First-principles data

- NaLiH2S2 in C2, I substituting for S, 1 in 8: HSE computed gap between filled and empty levels 0.000 eV
- MgHf₂C (magnesium hafnium carbide) in R3̄m, (112̄0) slab, 6.5-Å-thick slab: TM (remark: doubtful: it includes the strain energy of another functional's geometry) surface energy 2.38 J/m2